* FeSe, freestanding sheet, both in-plane lattice constants changed by -1.6%: WC (remark: doubtful) D(E) averaged from about 0.2 eV below to about 0.2 eV above EF 0.733 states/eV per atom
* orthorhombic Mn2Fe2N (space group Pmma, No. 51): PBEsol (remark: doubtful) D(E) averaged from about 0.2 eV below to about 0.2 eV above EF 1.002 states/eV per atom, spin polarization around the Fermi energy 19.88 %, maximum atom-resolved spin moment 2.612 μB
* fluorite-type CrH2: LDA (remark: not the ground state) D(E) averaged from about 0.2 eV below to about 0.2 eV above EF 0.642 states/eV per atom, mean Fermi velocity ⟨vF⟩ 3.346 10⁵ m/s
* monoclinic RuCoNi (space group Cm, No. 8), (100)-plane biaxial strain: +2.4%: revTPSS D(E) averaged from about 0.2 eV below to about 0.2 eV above EF 1.320 states/eV per atom, spin polarization around the Fermi energy -15.23 %, maximum atom-resolved spin moment 1.619 μB, elastic strain energy 12.56 meV/atom, direction-averaged in-plane stress σip (positive for tension) 6.865 GPa
* hcp In: PBEsol D(E) averaged from about 0.2 eV below to about 0.2 eV above EF 0.474 states/eV per atom, mean Fermi velocity ⟨vF⟩ 13.32 10⁵ m/s, polycrystalline shear modulus in the Voigt-Reuss-Hill approximation 4.08 GPa, aggregate Young's modulus Y (VRH) 11.85 GPa, elastic modulus C11 45.89 GPa, elastic modulus C12 41.10 GPa [measured: In (A6, I4/mmm): shear modulus = 3.68 GPa; In (I4/mmm): Young's modulus = 10.5 GPa (298 K)]
* tetragonal Cr2Tl (space group I4/mmm, No. 139), uniaxial [001] strain of +0.5%: PBE D(E) averaged from about 0.2 eV below to about 0.2 eV above EF 0.972 states/eV per atom, mean Fermi velocity ⟨vF⟩ 2.901 10⁵ m/s, elastic strain energy 0.037 meV/atom, stress along the uniaxial loading direction (positive for tension) 0.269 GPa
* tetragonal CoAlCu2 (space group P4mm, No. 99), lattice parameters set to CoNiCu2 values: SCAN D(E) averaged from about 0.2 eV below to about 0.2 eV above EF 0.321 states/eV per atom, spin polarization around the Fermi energy -15.81 %, maximum atom-resolved spin moment 1.196 μB
* monoclinic HfTiGeSi3 (space group C2, No. 5): PBEsol D(E) averaged from about 0.2 eV below to about 0.2 eV above EF 0.345 states/eV per atom
* cubic Pd2SbHg (space group Fm-3m, No. 225): PBEsol D(E) averaged from about 0.2 eV below to about 0.2 eV above EF 0.349 states/eV per atom
* rhombohedral Hf2Zr2C3N (space group R-3m, No. 166): r2SCAN D(E) averaged from about 0.2 eV below to about 0.2 eV above EF 0.138 states/eV per atom
* cubic TiTa (space group Pm-3m, No. 221): PBEsol D(E) averaged from about 0.2 eV below to about 0.2 eV above EF 2.058 states/eV per atom, mean Fermi velocity ⟨vF⟩ 3.655 10⁵ m/s
* AgTiAl2 (space group P-6m2), on the lattice of AgCuAl2: PBEsol D(E) averaged from about 0.2 eV below to about 0.2 eV above EF 0.533 states/eV per atom, mean Fermi velocity ⟨vF⟩ 3.907 10⁵ m/s